PBEsol run on otherwise H-covered Si(001)-2×1, band of the antisymmetric Si-H stretch of SiH3 bonded to Si (2 modes per cell) at the reacting site after the step Si2H6(g) → Si2H5* + H* (at the two atoms of one dimer (bare Si and bare Ge)), 2.4 nm² cell (remark: the product may have lower forms) finished: ⟨d⟩ of the stretching bonds = 1.500 Å